Simulation summary

Calculations on the gas-phase protonolysis SiI₂(CH₃)(N(CH₃)₂) + HI → SiI₃N(CH₃)₂ + CH₄ with transition-state theory with Eckart tunneling on ωB97M-V//ωB97X-D3(BJ) (remark: this method missed its lab check on rates) yield a log10 of the fraction of collisions leading to reaction at 100 °C (high-pressure limit) of -31.4, a log10 of the fraction of collisions leading to reaction at 200 °C (high-pressure limit) of -25.8, a log10 of the fraction of collisions leading to reaction at 300 °C (high-pressure limit) of -22.1 and a log10 of the fraction of collisions leading to reaction at 400 °C (high-pressure limit) of -19.5.